DFT results

the reaction SiBrCl3* → SiCl3* + Br* on Si-terminated Mo3Si(110) by rev-vdW-DF2 (remark: this method missed its lab check; an adsorbed state has a lower form, perhaps behind a barrier; DFT didn't follow the whole path) → activation barrier from the adsorbed reactant 0.17 eV
reaction Al(N(CH3)2)(EtCp)* → Al(EtCp)* + N(CH3)2* on Al/Ni-terminated NiAl(110) by rev-vdW-DF2 (remark: this method missed its lab check) → activation barrier from the adsorbed reactant 0.69 eV